YInTe₂ in P3m1; r2SCAN+rVV10 shifted to the HSE06 gap; refractive index at long wavelengths: 2.98; electronic permittivity: 8.87; refractive index at 589 nm: 3.88; birefringence at long wavelengths: 0.277; birefringence at 589 nm: 0.988; onset of direct absorption at 1 per μm: 2.11 eV